Calculated properties

Compound & Symmetry & System & Functional & Remark & Result \\
\hline
BaPdGe$_3$ (100) surface & I4mm & film 9.1 angstroms in thickness & DFT-r2SCAN & - & work function 3.69 eV \\
YScCu$_2$Ga$_2$ (11$\bar{2}$0) surface & P$\bar{3}$m1 & film 8.5 angstroms in thickness & HSE12 & doubtful: it includes the strain energy of another functional's geometry & surface energy σ 1.63 J/m2 \\
Ag$_2$Cu$_3$ (101) surface & P4/nmm & film 11.3 angstroms in thickness & vdW-DF-cx & - & DOS within ~0.2 eV of E$_F$ 0.270 states/eV per atom \\
ZrIrPdAl & F-43m & Ta substituting for Zr, 1 in 8 & DFT-r2SCAN & - & DOS within ~0.4 eV of E$_F$ 0.555 states/eV per atom \\
HgCrF$_6$ & R$\bar{3}$ & substitutional Zn impurity at the Hg site, 1 in every 4 substituted & DFT-r2SCAN & - & total spin moment per cell 8 Bohr magnetons; maximum spin magnetic moment on a single atom 1.724 Bohr magnetons \\
ordered Mg$_{0.75}$Zn$_{0.25}$Se & P$\bar{4}$3m & substitutional Te impurity at the Se site, 25% Te-doped & DD-r2SCANH & - & calculated largest eigenvalue gap in the neighborhood of the Fermi level 3.493 eV; calculated E$_{gap}$ (HOMO-LUMO) 3.493 eV \\
YHf$_5$In$_8$ & P4/mbm & dopants on mutually distant sites & DFT-r2SCAN & - & closest separation of the Y atom pair 7.276 Å \\
Ti2NbPd8 & C2/m & (001) surface, 12.0 Å film & DFT-PBEsol & - & surface energy σ 2.04 J/m2 \\
Fe$_6$InGe & P4/mmm & - & DFT-r2SCAN & - & calculated E$_{gap}$ 0.00 eV \\
Sc2Rh5P2 & P4/mmm & neutral P-on-Rh antisite (14-fold site), 36-atom cell & rVV10 & - & DOS within ~0.4 eV of E$_F$ 0.439 states/eV per atom \\
IrRh2Al3 & P4/mmm & - & DFT (LDA) & - & DOS within ~0.2 eV of E$_F$ 0.293 states/eV per atom \\
PdAl$_4$Si (110) surface & I4$_1$/amd & film 6.3 angstroms in thickness & DFT (LDA) & doubtful: it includes the strain energy of another functional's geometry & surface energy σ 1.30 J/m2 \\
ordered LaAl$_{0.25}$In$_{0.75}$Se$_2$ & Cm & - & DFT-r2SCAN & - & atomic volume 26.4 Å³/atom \\
ScVAu$_4$ & P4/mmm & substitutional Ag impurity at the Au site (next to 5 Au, 4 Sc and 1 V), 1 in every 16 substituted & DFT-HSE06 & doubtful: the cells may be in different spin or electronic states, so their differences needn't come from the stated change & DOS within ~0.4 eV of E$_F$ 0.269 states/eV per atom; spin polarisation near the Fermi level -1.50 %; total spin moment per cell 8.397 Bohr magnetons \\
Co$_3$Zn (10$\bar{1}$0) surface & R$\bar{3}$m & film 5.1 angstroms in thickness & DFT-HSE06 & - & work function 4.30 eV \\
Hf$_2$NbS$_3$Te$_3$ & P3m1 & neutral vacancy on the Te sublattice (site 3 of 3), 36 atoms per supercell, pure elements as reference & HSE06+D3(BJ) & doubtful: it includes the strain energy of another functional's geometry & defect formation enthalpy ΔH$_f$ 3.41 eV \\
BaOsCoO$_6$ (11$\bar{2}$0) surface & P312 & film 5.1 angstroms in thickness & DFT-r2SCAN & - & mean nearest-neighbour distance 1.874 Å; film thickness (nucleus to nucleus) 6.411 Å; minimum interatomic distance 1.681 Å \\
Sr$_2$CuZn$_2$Sb$_3$ & P6$_3$/mmc & substitutional Mg impurity at the Cu site, 1 in every 6 substituted & DFT-PBEsol & - & calculated E$_{gap}$ (HOMO-LUMO) 0.000 eV \\
K$_2$FeO$_6$I & Fm$\bar{3}$m & neutral vacancy on the I sublattice, simulation box of 40 atoms & DFT-PBEsol & not the ground state; doubtful: the moment doesn't fit the electron count, so bands are partly filled on this k-mesh & total spin moment per cell 13.26 Bohr magnetons; maximum spin magnetic moment on a single atom 3.659 Bohr magnetons \\
ordered In$_{0.2}$Al$_{0.8}$P$_{0.2}$As$_{0.8}$ (010) surface & Cm & film 6.1 angstroms in thickness & PET-OMAD-S+D3(BJ) (machine-learned potential) & - & surface energy σ 1.05 J/m2 \\
La$_6$Ir$_2$CoAu & R3 & substitutional Rh impurity at the Ir site (next to 1 Au and 6 La), 1 in every 6 substituted & DFT-HSE06 & - & DOS within ~0.4 eV of E$_F$ 0.648 states/eV per atom \\
Fe$_3$B$_2$ & P4/mbm & - & DFT-r2SCAN & doubtful & K$_0$ 232 GPa \\
Ga2SeS & Pm & sheet, 2 layers & PBEsol+D3(BJ) & - & average electron effective mass 0.20 m_0 \\
ZrSn2S6 & P-31m & I substituting for S, 1 in 18 & r2SCAN+D3(BJ) & - & ΔE$_{sub}$ 0.09 eV \\
Cd2Zn4STe4Se & Cm & - & revPBE0 & doubtful: it includes the strain energy of another functional's geometry & Cd$_2$Zn$_4$STe$_5$–Cd$_2$Zn$_4$SSe$_5$ mixing energy (Cm endmembers as reference) 14.15 meV/atom \\
ZrVI$_6$ & P$\bar{3}$1m & substitutional Te impurity at the I site, 1 in every 18 substituted & optB86b-vdW & not the ground state & total spin moment per cell 8 Bohr magnetons; maximum spin magnetic moment on a single atom 2.414 Bohr magnetons \\
L12 TiCo3 & Pm-3m & (311) surface, 4.3 Å film & r2SCAN+rVV10 & doubtful & net magnetic moment μ 0.82 μ_B/atom \\
gamma-yttrium pyrosilicate & - & substitutional Sb impurity at the Si site, 1 in every 8 substituted & DFT-PBEsol & - & calculated largest eigenvalue gap in the neighborhood of the Fermi level 2.567 eV; calculated E$_{gap}$ (HOMO-LUMO) 0.631 eV \\
MnCr$_2$GeS$_6$ & R3 & neutral Cu interstitial defect, simulation box of 30 atoms & DFT-r2SCAN & - & largest atomic shift in the host crystal 0.280 Å \\
In$_4$Ga$_2$ScAlO$_{12}$ & P1 & - & mBJ & - & average electron effective mass 0.36 m_0 \\
TiWSi & Pnma & neutral Si on the W site, simulation box of 24 atoms & DFT-r2SCAN & - & DOS within ~0.4 eV of E$_F$ 0.440 states/eV per atom \\
ZrCuGe & I4/mmm & substitutional Ga impurity at the Ge site, 25% Ga-doped & r2SCAN+SOC & - & DOS within ~0.4 eV of E$_F$ 0.421 states/eV per atom \\